Computed values

Compound, Space group, Case, Method, Result
Ni6Cu5Sb, P2/m, antimony-121 Mössbauer spectra, r²SCAN, Sb isomer shift relative to InSb 3.06 mm/s; eQV_zz(Sb) 2.35 mm/s; Sb-site V_zz -5.37 ×10²¹ V/m²; electric field gradient asymmetry η at the antimony nucleus 0.15
Ba2Sc2Sb2P, I4/mmm, 121Sb Mössbauer spectrum, r2SCAN+rVV10, Sb isomer shift relative to InSb 1.20 mm/s; eQV_zz(Sb) 0.42 mm/s; Sb-site V_zz -0.96 ×10²¹ V/m²; electric field gradient asymmetry η at the antimony nucleus 0.00
ZnSbAsO6, P-31c, antimony-121 Mössbauer spectra, r²SCAN, Sb isomer shift relative to InSb 7.96 mm/s; eQV_zz(Sb) -3.12 mm/s; Sb-site V_zz 7.12 ×10²¹ V/m²; electric field gradient asymmetry η at the antimony nucleus 0.00
Fr2LiSbBr6, Fm-3m, 121Sb Mössbauer spectrum, r2SCAN+rVV10, Sb isomer shift relative to InSb -9.81 mm/s; eQV_zz(Sb) 0.00 mm/s
SrPtSb, I41md, antimony-121 Mössbauer spectra, r2SCAN+rVV10, Sb isomer shift relative to InSb 1.67 mm/s; eQV_zz(Sb) 1.80 mm/s; Sb-site V_zz -4.11 ×10²¹ V/m²; electric field gradient asymmetry η at the antimony nucleus 0.48
Sr2Au2SbAs, P-6m2, antimony-121 Mössbauer spectra, r2SCAN+rVV10, Sb isomer shift relative to InSb 1.64 mm/s; eQV_zz(Sb) 7.66 mm/s; Sb-site V_zz -17.5 ×10²¹ V/m²; electric field gradient asymmetry η at the antimony nucleus 0.00
Zr5PtSb3, P63/mcm, antimony-121 Mössbauer spectra, r²SCAN, Sb isomer shift relative to InSb 1.84 mm/s; eQV_zz(Sb) -1.52 mm/s; Sb-site V_zz 3.46 ×10²¹ V/m²; electric field gradient asymmetry η at the antimony nucleus 0.57
Sr4Sb6O19, I23, 121Sb Mössbauer spectrum, r²SCAN, Sb isomer shift relative to InSb 8.28 mm/s; eQV_zz(Sb) -0.95 mm/s; Sb-site V_zz 2.17 ×10²¹ V/m²; electric field gradient asymmetry η at the antimony nucleus 0.13
La4SbP2, Cmcm, antimony-121 Mössbauer spectra, r2SCAN+rVV10, Sb isomer shift relative to InSb 1.17 mm/s; eQV_zz(Sb) 4.00 mm/s; Sb-site V_zz -9.13 ×10²¹ V/m²; electric field gradient asymmetry η at the antimony nucleus 0.84
sodium antimony disulfide (NaSbS2), C2/m, antimony-121 Mössbauer spectra, r²SCAN, Sb isomer shift relative to InSb -6.03 mm/s; eQV_zz(Sb) 10.67 mm/s; Sb-site V_zz -24.3 ×10²¹ V/m²; electric field gradient asymmetry η at the antimony nucleus 0.07
LaSbAs2, Cm, antimony-121 Mössbauer spectra, r2SCAN+rVV10, Sb isomer shift relative to InSb -1.86 mm/s; eQV_zz(Sb) 8.79 mm/s; Sb-site V_zz -20.0 ×10²¹ V/m²; electric field gradient asymmetry η at the antimony nucleus 0.49
Cs3Sb2Br6Cl3, P-3m1, antimony-121 Mössbauer spectra, r2SCAN+rVV10, Sb isomer shift relative to InSb -9.06 mm/s; eQV_zz(Sb) 1.95 mm/s; Sb-site V_zz -4.46 ×10²¹ V/m²; electric field gradient asymmetry η at the antimony nucleus 0.00
Zr2RuPdSb2, I-42d, 121Sb Mössbauer spectrum, r²SCAN, Sb isomer shift relative to InSb 2.40 mm/s; eQV_zz(Sb) 2.39 mm/s; Sb-site V_zz -5.46 ×10²¹ V/m²; electric field gradient asymmetry η at the antimony nucleus 0.80
Na3Sr3SbAs2, P-62m, antimony-121 Mössbauer spectra, r2SCAN+rVV10, Sb isomer shift relative to InSb 1.48 mm/s; eQV_zz(Sb) 5.34 mm/s; Sb-site V_zz -12.2 ×10²¹ V/m²; electric field gradient asymmetry η at the antimony nucleus 0.00
CsSbBr4, P21/c, 121Sb Mössbauer spectrum, r2SCAN+rVV10, Sb isomer shift relative to InSb -7.32 mm/s; eQV_zz(Sb) 4.48 mm/s; Sb-site V_zz -10.2 ×10²¹ V/m²; electric field gradient asymmetry η at the antimony nucleus 0.62
ReSbOF10, Cmmm, antimony-121 Mössbauer spectra, r2SCAN+rVV10, Sb isomer shift relative to InSb 9.69 mm/s; eQV_zz(Sb) -5.52 mm/s; Sb-site V_zz 12.6 ×10²¹ V/m²; electric field gradient asymmetry η at the antimony nucleus 0.02